amorphous oxide with a metal composition of In:Ga:Zn = 3:2:1, O atom (neighbours Ga at 1.86 Å (which has 4 O), In at 2.14 Å (5 O), In at 2.17 Å (5 O); 2.06 Å from the defect) at an O vacancy (charge +2; the missing O was bonded to 3 In; nearest metals In at 2.0 Å, In at 2.3 Å, In at 2.4 Å, Ga at 3.1 Å and Ga at 3.4 Å), broadening of 1 eV, energy axis shifted so the ZnO peak matches experiment by r²SCAN with a full core hole (remark: not checked against measurements; a learned potential made the glass) -> oxygen K-edge photoabsorption cross section at peak 1 of 3 1.02 Mb, absolute height of the 2nd of 3 peaks in the oxygen K-edge absorption spectrum 0.63 Mb, maximum cross-section of the 3rd of 3 peaks in the O K-edge absorption spectrum 0.42 Mb
underdense amorphous InGaZnO4 of density 4.75 g/cm³, O atom (of a hydroxyl; neighbours In at 2.18 Å (which has 5 O), In at 2.26 Å (5 O), In at 2.28 Å (5 O); H at 0.999 Å; 1.0 Å from the defect) at interstitial H (charge +1; as a hydroxyl; nearest metals In at 2.5 Å, In at 2.5 Å, Zn at 2.6 Å, In at 2.7 Å and In at 2.7 Å), broadening of 1 eV, energy axis shifted so the ZnO peak matches experiment by r²SCAN with half a core hole (remark: not checked against measurements; a learned potential made the glass) -> oxygen K-edge photoabsorption cross section at peak 1 of 2 0.68 Mb, absolute height of the 2nd of 2 peaks in the oxygen K-edge absorption spectrum 1.38 Mb
amorphous gallium zinc oxide with an atomic Ga:Zn ratio of 1:1, O atom (neighbours Ga at 1.80 Å (which has 4 O), Zn at 1.91 Å (4 O), Zn at 1.95 Å (5 O)), pristine structure from quench run 6, 1 eV line broadening, absolute energy scale set by the measured peak of ZnO by r²SCAN with a full core hole (remark: not checked against measurements; a learned potential made the glass) -> oxygen K-edge photoabsorption cross section at peak 1 of 3 1.06 Mb, absolute height of the 2nd of 3 peaks in the oxygen K-edge absorption spectrum 0.67 Mb, maximum cross-section of the 3rd of 3 peaks in the O K-edge absorption spectrum 0.43 Mb
amorphous indium gallium oxide with an atomic In:Ga ratio of 2:1, O atom (of a hydroxyl; neighbours In at 2.17 Å (which has 6 O), In at 2.19 Å (6 O), In at 2.24 Å (6 O); H at 1.013 Å; 1.01 Å from the defect) at interstitial H (charge +1; as a hydroxyl; nearest metals In at 2.4 Å, In at 2.6 Å, In at 2.7 Å, In at 2.7 Å and Ga at 2.9 Å), broadening of 1 eV, energy axis shifted so the ZnO peak matches experiment by LAK with a full core hole on r²SCAN geometries (remark: not checked against measurements; a learned potential made the glass) -> oxygen K-edge photoabsorption cross section at peak 1 of 4 0.67 Mb, absolute height of the 2nd of 4 peaks in the oxygen K-edge absorption spectrum 1.18 Mb, maximum cross-section of the 3rd of 4 peaks in the O K-edge absorption spectrum 1.15 Mb, O K-edge XAS peak cross-section (peak 4 of 4) 0.29 Mb
amorphous indium gallium oxide with an atomic In:Ga ratio of 1:1, O atom (neighbours Ga at 1.95 Å (which has 6 O), Ga at 2.00 Å (5 O), Ga at 2.02 Å (5 O), In at 2.33 Å (6 O)), pristine structure from quench run 5, 1 eV line broadening, absolute energy scale set by the measured peak of ZnO by r²SCAN with a full core hole (remark: not checked against measurements; a learned potential made the glass) -> oxygen K-edge photoabsorption cross section at peak 1 of 3 1.23 Mb, absolute height of the 2nd of 3 peaks in the oxygen K-edge absorption spectrum 0.74 Mb, maximum cross-section of the 3rd of 3 peaks in the O K-edge absorption spectrum 0.97 Mb
amorphous oxide with a metal composition of In:Ga:Zn = 1:4:1, O atom (neighbours Ga at 1.91 Å (which has 5 O), Zn at 2.12 Å (4 O), In at 2.12 Å (5 O), In at 2.37 Å (6 O); 2.41 Å from the defect) at an O vacancy (charge +2; the missing O was bonded to 2 Ga and 1 Zn; nearest metals Ga at 1.9 Å, Zn at 2.1 Å, Ga at 2.6 Å, Ga at 3.4 Å and Ga at 3.4 Å), broadening of 1 eV, energy axis shifted so the ZnO peak matches experiment by r²SCAN with a full core hole (remark: not checked against measurements; a learned potential made the glass; includes a lasting rearrangement of the glass) -> oxygen K-edge photoabsorption cross section at peak 1 of 3 1.03 Mb, absolute height of the 2nd of 3 peaks in the oxygen K-edge absorption spectrum 0.78 Mb, maximum cross-section of the 3rd of 3 peaks in the O K-edge absorption spectrum 0.36 Mb
amorphous oxide with a metal composition of In:Ga:Zn = 1:2:1, O atom (of a hydroxyl; neighbours Ga at 1.87 Å (which has 4 O), Zn at 2.02 Å (4 O); H at 0.970 Å; 0.97 Å from the defect) at interstitial H (charge +1; as a hydroxyl; nearest metals Ga at 2.5 Å, Zn at 2.5 Å, Zn at 2.6 Å, In at 2.8 Å and Ga at 3.0 Å), broadening of 1 eV, energy axis shifted so the ZnO peak matches experiment by r²SCAN with a full core hole (remark: not checked against measurements; a learned potential made the glass) -> oxygen K-edge photoabsorption cross section at peak 1 of 2 1.16 Mb, absolute height of the 2nd of 2 peaks in the oxygen K-edge absorption spectrum 1.37 Mb
amorphous oxide with a metal composition of In:Ga:Zn = 2:1:2, O atom (neighbours Zn at 1.95 Å (which has 4 O), Ga at 2.15 Å (5 O), In at 2.18 Å (6 O), In at 2.24 Å (6 O); 3.5 Å from the defect) at an O vacancy (charge 0; the missing O was bonded to 2 Ga and 1 Zn; nearest metals Ga at 1.3 Å, Zn at 1.9 Å, Ga at 2.7 Å, Zn at 2.8 Å and In at 3.4 Å), broadening of 1 eV, energy axis shifted so the ZnO peak matches experiment by r²SCAN with a full core hole (remark: not checked against measurements; a learned potential made the glass; includes a lasting rearrangement of the glass) -> oxygen K-edge photoabsorption cross section at peak 1 of 3 1.10 Mb, absolute height of the 2nd of 3 peaks in the oxygen K-edge absorption spectrum 0.75 Mb, maximum cross-section of the 3rd of 3 peaks in the O K-edge absorption spectrum 0.66 Mb
amorphous In-Zn oxide (In:Zn = 5:1), O atom (neighbours In at 2.06 Å (which has 6 O), In at 2.07 Å (6 O), In at 2.20 Å (6 O)), defect-free, quenched sample 3, 1 eV broadening, energy scale calibrated to ZnO's measured peak by r²SCAN with a full core hole (remark: not checked against measurements; a learned potential made the glass) -> oxygen K-edge photoabsorption cross section at peak 1 of 2 1.01 Mb, absolute height of the 2nd of 2 peaks in the oxygen K-edge absorption spectrum 0.76 Mb
amorphous gallium zinc oxide with an atomic Ga:Zn ratio of 1:2, O atom (neighbours Ga at 1.86 Å (which has 4 O), Ga at 1.94 Å (5 O), Zn at 2.10 Å (4 O)), pristine structure from quench run 6, 1 eV line broadening, absolute energy scale set by the measured peak of ZnO by r²SCAN with half a core hole (remark: not checked against measurements; a learned potential made the glass) -> oxygen K-edge photoabsorption cross section at peak 1 of 3 1.18 Mb, absolute height of the 2nd of 3 peaks in the oxygen K-edge absorption spectrum 1.10 Mb, maximum cross-section of the 3rd of 3 peaks in the O K-edge absorption spectrum 0.57 Mb
amorphous In-Ga oxide (In:Ga = 3:1), O atom (neighbours Ga at 1.88 Å (which has 4 O), Ga at 2.15 Å (6 O), In at 2.18 Å (6 O), In at 2.38 Å (6 O)), defect-free, quenched sample 5, 1 eV broadening, energy scale calibrated to ZnO's measured peak by r²SCAN with half a core hole (remark: not checked against measurements; a learned potential made the glass) -> oxygen K-edge photoabsorption cross section at peak 1 of 3 1.22 Mb, absolute height of the 2nd of 3 peaks in the oxygen K-edge absorption spectrum 0.98 Mb, maximum cross-section of the 3rd of 3 peaks in the O K-edge absorption spectrum 0.92 Mb
amorphous oxide with a metal composition of In:Ga:Zn = 2:1:3, O atom (neighbours Ga at 1.83 Å (which has 4 O), Zn at 1.91 Å (4 O), In at 2.08 Å (5 O)), pristine structure from quench run 3, 1 eV line broadening, absolute energy scale set by the measured peak of ZnO by r²SCAN with half a core hole (remark: not checked against measurements; a learned potential made the glass) -> oxygen K-edge photoabsorption cross section at peak 1 of 4 1.11 Mb, absolute height of the 2nd of 4 peaks in the oxygen K-edge absorption spectrum 1.08 Mb, maximum cross-section of the 3rd of 4 peaks in the O K-edge absorption spectrum 0.55 Mb, O K-edge XAS peak cross-section (peak 4 of 4) 0.45 Mb
amorphous oxide with a metal composition of In:Ga:Zn = 4:1:1, O atom (neighbours Zn at 2.08 Å (which has 5 O), In at 2.10 Å (6 O), In at 2.14 Å (6 O), In at 2.30 Å (6 O)), pristine structure from quench run 5, 1 eV line broadening, absolute energy scale set by the measured peak of ZnO by r²SCAN with half a core hole (remark: not checked against measurements; a learned potential made the glass) -> oxygen K-edge photoabsorption cross section at peak 1 of 2 1.09 Mb, absolute height of the 2nd of 2 peaks in the oxygen K-edge absorption spectrum 0.88 Mb
amorphous oxide with a metal composition of In:Ga:Zn = 2:3:1, O atom (neighbours Ga at 1.83 Å (which has 4 O), Ga at 1.92 Å (4 O), In at 2.36 Å (6 O), Zn at 2.42 Å (5 O)), pristine structure from quench run 7, 1 eV line broadening, absolute energy scale set by the measured peak of ZnO by r²SCAN with a full core hole (remark: not checked against measurements; a learned potential made the glass) -> oxygen K-edge photoabsorption cross section at peak 1 of 3 1.23 Mb, absolute height of the 2nd of 3 peaks in the oxygen K-edge absorption spectrum 1.29 Mb, maximum cross-section of the 3rd of 3 peaks in the O K-edge absorption spectrum 0.50 Mb
amorphous indium zinc oxide with an atomic In:Zn ratio of 1:2, O atom (neighbours Zn at 1.92 Å (which has 4 O), Zn at 1.93 Å (4 O), In at 2.08 Å (6 O)), pristine structure from quench run 4, 1 eV line broadening, absolute energy scale set by the measured peak of ZnO by LAK with a full core hole on r²SCAN geometries (remark: not checked against measurements; a learned potential made the glass) -> oxygen K-edge photoabsorption cross section at peak 1 of 3 0.92 Mb, absolute height of the 2nd of 3 peaks in the oxygen K-edge absorption spectrum 0.74 Mb, maximum cross-section of the 3rd of 3 peaks in the O K-edge absorption spectrum 0.53 Mb
amorphous oxide with a metal composition of In:Ga:Zn = 1:3:6, O atom (neighbours Zn at 1.92 Å (which has 4 O), Zn at 1.92 Å (4 O), Zn at 1.96 Å (4 O), In at 2.15 Å (6 O); 2.64 Å from the defect) at an O vacancy (charge +2; the missing O was bonded to 1 Ga and 2 Zn; nearest metals Zn at 2.3 Å, Zn at 2.4 Å, Ga at 2.5 Å, Zn at 2.9 Å and Ga at 3.0 Å), broadening of 1 eV, energy axis shifted so the ZnO peak matches experiment by r²SCAN with half a core hole (remark: not checked against measurements; a learned potential made the glass) -> oxygen K-edge photoabsorption cross section at peak 1 of 3 0.61 Mb, absolute height of the 2nd of 3 peaks in the oxygen K-edge absorption spectrum 1.04 Mb, maximum cross-section of the 3rd of 3 peaks in the O K-edge absorption spectrum 1.13 Mb